Calculated properties

Q: What does r2SCAN+U+rVV10 shifted to the HSE06 gap give for K<sub>3</sub>Mn<sub>2</sub>Cl<sub>7</sub> [I4/mmm]?
A: The refractive index in the long-wavelength limit is 1.69, the optical permittivity ε<sub>opt</sub> is 2.84, the optical constant n at 589 nm is 1.71, the birefringence Δn at long wavelengths is 0.005, the Δn(589 nm) is 0.006 and the V-number is 40.

Task: estimate the r2SCAN+rVV10 shifted to the HSE06 gap result for lucabindiite (KAs<sub>4</sub>O<sub>6</sub>Cl).
Answer: refractive index in the long-wavelength limit 1.89, optical permittivity ε<sub>opt</sub> 3.58, optical constant n at 589 nm 1.94, birefringence Δn at long wavelengths 0.137, Δn(589 nm) 0.153 and V-number 28

Task: estimate the r2SCAN+rVV10 shifted to the HSE06 gap result for monoclinic Na₂Pb₂US₆ [C2/m, no. 12].
Answer: refractive index in the long-wavelength limit 2.60, optical permittivity ε<sub>opt</sub> 6.76, optical constant n at 589 nm 2.93, birefringence Δn at long wavelengths 0.359, Δn(589 nm) 0.583 and direct absorption edge (α = 1 μm⁻¹) 2.43 eV

Q: What does r2SCAN shifted to the HSE06 gap give for YbBPO<sub>5</sub> [P3<sub>2</sub>21]?
A: The refractive index in the long-wavelength limit is 1.70, the optical permittivity ε<sub>opt</sub> is 2.89, the optical constant n at 589 nm is 1.72, the birefringence Δn at long wavelengths is 0.012, the Δn(589 nm) is 0.013 and the V-number is 52.

Q: What does r2SCAN+rVV10 shifted to the HSE06 gap give for PbMgCdCl<sub>6</sub> [P-31c]?
A: The refractive index in the long-wavelength limit is 1.89, the optical permittivity ε<sub>opt</sub> is 3.58, the optical constant n at 589 nm is 1.94, the birefringence Δn at long wavelengths is 0.012, the Δn(589 nm) is 0.012 and the V-number is 27.

Q: What does r2SCAN+U shifted to the HSE06 gap give for TlNiInF<sub>6</sub> [P312]?
A: The refractive index in the long-wavelength limit is 1.57, the optical permittivity ε<sub>opt</sub> is 2.45, the optical constant n at 589 nm is 1.59, the birefringence Δn at long wavelengths is 0.005, the Δn(589 nm) is 0.004 and the V-number is 40.

Q: What does r2SCAN+rVV10 shifted to the HSE06 gap give for PuSbCl<sub>6</sub> [R-3]?
A: The refractive index in the long-wavelength limit is 1.95, the optical permittivity ε<sub>opt</sub> is 3.82, the optical constant n at 589 nm is 2.01, the birefringence Δn at long wavelengths is 0.017, the Δn(589 nm) is 0.022 and the V-number is 25.

Task: estimate the r2SCAN shifted to the HSE06 gap result for epsilon-bismuth trioxide [Pccn].
Answer: refractive index in the long-wavelength limit 2.24, optical permittivity ε<sub>opt</sub> 5.03, optical constant n at 589 nm 2.34, birefringence Δn at long wavelengths 0.117, Δn(589 nm) 0.140 and V-number 17
Experiment gives Bi2O3 (α (bismite), P21/c) a refractive index of 2.42 (at 589 nm).

Task: estimate the r2SCAN+rVV10 shifted to the HSE06 gap result for C<sub>14</sub>H<sub>14</sub>N<sub>2</sub>Na<sub>2</sub>O<sub>5</sub> [Pc].
Answer: refractive index in the long-wavelength limit 1.79, optical permittivity ε<sub>opt</sub> 3.19, optical constant n at 589 nm 1.84, birefringence Δn at long wavelengths 0.276, Δn(589 nm) 0.313 and V-number 18

Task: estimate the r2SCAN+U+rVV10 shifted to the HSE06 gap result for TlCo<sub>2</sub>CrCl<sub>8</sub> [R-3].
Answer: refractive index in the long-wavelength limit 1.98, optical permittivity ε<sub>opt</sub> 3.91, optical constant n at 589 nm 2.05, birefringence Δn at long wavelengths 0.002, Δn(589 nm) 0.009 and V-number 14

Q: What does r2SCAN shifted to the HSE06 gap give for SbP<sub>4</sub>O<sub>12</sub> [C2/c]?
A: The refractive index in the long-wavelength limit is 1.85, the optical permittivity ε<sub>opt</sub> is 3.41, the optical constant n at 589 nm is 1.82, the birefringence Δn at long wavelengths is 0.056, the Δn(589 nm) is 0.078 and the direct absorption edge (α = 1 μm⁻¹) is 1.26 eV.

Task: estimate the r2SCAN shifted to the HSE06 gap result for Pb<sub>2</sub>TiF<sub>8</sub> [C2/m].
Answer: refractive index in the long-wavelength limit 1.71, optical permittivity ε<sub>opt</sub> 2.91, optical constant n at 589 nm 1.73, birefringence Δn at long wavelengths 0.044, Δn(589 nm) 0.047 and V-number 35

Task: estimate the r2SCAN+U shifted to the HSE06 gap result for barium cobalt vanadate [I4<sub>1</sub>/acd].
Answer: refractive index in the long-wavelength limit 2.14, optical permittivity ε<sub>opt</sub> 4.58, optical constant n at 589 nm 2.22, birefringence Δn at long wavelengths 0.022, Δn(589 nm) 0.019 and V-number 19

Q: What does r2SCAN+rVV10 shifted to the HSE06 gap give for K<sub>2</sub>LiAlBi<sub>2</sub> [Ibam]?
A: The refractive index in the long-wavelength limit is 3.02, the optical permittivity ε<sub>opt</sub> is 9.14, the optical constant n at 589 nm is 3.72, the birefringence Δn at long wavelengths is 0.240, the Δn(589 nm) is 0.465 and the direct absorption edge (α = 1 μm⁻¹) is 1.35 eV.

Q: What does r2SCAN+rVV10 shifted to the HSE06 gap give for gold(II) fluoride [Cmce]?
A: The refractive index in the long-wavelength limit is 2.32, the optical permittivity ε<sub>opt</sub> is 5.37, the optical constant n at 589 nm is 2.90, the birefringence Δn at long wavelengths is 0.918, the Δn(589 nm) is 1.697 and the direct absorption edge (α = 1 μm⁻¹) is 2.50 eV.

Q: What does r2SCAN shifted to the HSE06 gap+SOC give for Li<sub>5</sub>BiSi<sub>2</sub>O<sub>8</sub> [C2]?
A: The refractive index in the long-wavelength limit is 1.83, the optical permittivity ε<sub>opt</sub> is 3.34, the optical constant n at 589 nm is 1.89, the birefringence Δn at long wavelengths is 0.051, the Δn(589 nm) is 0.060 and the V-number is 15.

Q: What does r2SCAN+rVV10 shifted to the HSE06 gap give for TlSmSiSe<sub>4</sub> [P2<sub>1</sub>/m]?
A: The refractive index in the long-wavelength limit is 2.61, the optical permittivity ε<sub>opt</sub> is 6.80, the optical constant n at 589 nm is 2.80, the birefringence Δn at long wavelengths is 0.078, the Δn(589 nm) is 0.090 and the direct absorption edge (α = 1 μm⁻¹) is 3.03 eV.

Task: estimate the r2SCAN+rVV10 shifted to the HSE06 gap result for C<sub>3</sub>H<sub>14</sub>FInN<sub>2</sub>O<sub>6</sub>P<sub>2</sub> [P-1].
Answer: refractive index in the long-wavelength limit 1.59, optical permittivity ε<sub>opt</sub> 2.53, optical constant n at 589 nm 1.60, birefringence Δn at long wavelengths 0.017, Δn(589 nm) 0.018 and V-number 70

Task: estimate the r2SCAN+rVV10 shifted to the HSE06 gap result for FrCeSe2 [R-3m].
Answer: refractive index in the long-wavelength limit 2.09, optical permittivity ε<sub>opt</sub> 4.38, optical constant n at 589 nm 2.16, birefringence Δn at long wavelengths 0.059, Δn(589 nm) 0.069 and V-number 22

Q: What does r2SCAN shifted to the HSE06 gap give for K<sub>2</sub>NaRhH<sub>6</sub> [P-3m1]?
A: The refractive index in the long-wavelength limit is 1.68, the optical permittivity ε<sub>opt</sub> is 2.81, the optical constant n at 589 nm is 1.72, the birefringence Δn at long wavelengths is 0.021, the Δn(589 nm) is 0.026 and the V-number is 24.

Q: What does r2SCAN shifted to the HSE06 gap give for Na<sub>2</sub>LiPS<sub>4</sub> [I-42m]?
A: The refractive index in the long-wavelength limit is 2.09, the optical permittivity ε<sub>opt</sub> is 4.38, the optical constant n at 589 nm is 2.16, the birefringence Δn at long wavelengths is 0.045, the Δn(589 nm) is 0.052 and the V-number is 22.

Q: What does r2SCAN shifted to the HSE06 gap give for La4CuO7 [C2/m]?
A: The refractive index in the long-wavelength limit is 2.12, the optical permittivity ε<sub>opt</sub> is 4.51, the optical constant n at 589 nm is 2.23, the birefringence Δn at long wavelengths is 0.378, the Δn(589 nm) is 0.562 and the direct absorption edge (α = 1 μm⁻¹) is 3.35 eV.

Q: What does r2SCAN shifted to the HSE06 gap give for Ca<sub>4</sub>(CN<sub>2</sub>)N<sub>2</sub> [Pnma]?
A: The refractive index in the long-wavelength limit is 2.13, the optical permittivity ε<sub>opt</sub> is 4.56, the optical constant n at 589 nm is 2.25, the birefringence Δn at long wavelengths is 0.154, the Δn(589 nm) is 0.158 and the V-number is 12.

Task: estimate the r2SCAN+U shifted to the HSE06 gap result for Ca3Fe2(SeO3)6 [R-3c].
Answer: refractive index in the long-wavelength limit 1.90, optical permittivity ε<sub>opt</sub> 3.62, optical constant n at 589 nm 1.96, birefringence Δn at long wavelengths 0.121, Δn(589 nm) 0.132 and V-number 22

Task: estimate the r2SCAN+rVV10 shifted to the HSE06 gap result for Ba<sub>2</sub>Br<sub>3</sub>Cl [P-4m2].
Answer: refractive index in the long-wavelength limit 1.77, optical permittivity ε<sub>opt</sub> 3.12, optical constant n at 589 nm 1.80, birefringence Δn at long wavelengths 0.001, Δn(589 nm) 0.001 and V-number 38

Q: What does r2SCAN shifted to the HSE06 gap give for BaLa<sub>2</sub>F<sub>8</sub> [P4/mmm]?
A: The refractive index in the long-wavelength limit is 1.48, the optical permittivity ε<sub>opt</sub> is 2.19, the optical constant n at 589 nm is 1.49, the birefringence Δn at long wavelengths is 0.003, the Δn(589 nm) is 0.003 and the V-number is 89.

Task: estimate the r2SCAN+rVV10 shifted to the HSE06 gap result for AgAsBr<sub>4</sub> [C2/c].
Answer: refractive index in the long-wavelength limit 2.46, optical permittivity ε<sub>opt</sub> 6.08, optical constant n at 589 nm 2.72, birefringence Δn at long wavelengths 0.467, Δn(589 nm) 0.759 and V-number 6.1

Task: estimate the r2SCAN shifted to the HSE06 gap result for ZrGe<sub>2</sub>O<sub>6</sub> [C2/c].
Answer: refractive index in the long-wavelength limit 1.76, optical permittivity ε<sub>opt</sub> 3.08, optical constant n at 589 nm 1.78, birefringence Δn at long wavelengths 0.066, Δn(589 nm) 0.071 and V-number 47

Task: estimate the r2SCAN+U shifted to the HSE06 gap result for RbNiPO<sub>4</sub> [R-3].
Answer: refractive index in the long-wavelength limit 1.64, optical permittivity ε<sub>opt</sub> 2.68, optical constant n at 589 nm 1.65, birefringence Δn at long wavelengths 0.007, Δn(589 nm) 0.008 and V-number 57

Task: estimate the r2SCAN+rVV10 shifted to the HSE06 gap result for Rb2MgZnCl6 [R-3m].
Answer: refractive index in the long-wavelength limit 1.72, optical permittivity ε<sub>opt</sub> 2.94, optical constant n at 589 nm 1.74, birefringence Δn at long wavelengths 0.005, Δn(589 nm) 0.005 and V-number 47

Q: What does r2SCAN+rVV10 shifted to the HSE06 gap give for Tl<sub>2</sub>ZnSnTe<sub>4</sub> [I-42m]?
A: The refractive index in the long-wavelength limit is 3.49, the optical permittivity ε<sub>opt</sub> is 12.2, the optical constant n at 589 nm is 4.57, the birefringence Δn at long wavelengths is 0.228, the Δn(589 nm) is 1.213 and the direct absorption edge (α = 1 μm⁻¹) is 1.29 eV.

Q: What does r2SCAN+U+rVV10 shifted to the HSE06 gap give for vanadium(IV) fluoride [Pbam]?
A: The refractive index in the long-wavelength limit is 1.68, the optical permittivity ε<sub>opt</sub> is 2.81, the optical constant n at 589 nm is 1.70, the birefringence Δn at long wavelengths is 0.085, the Δn(589 nm) is 0.094 and the V-number is 37.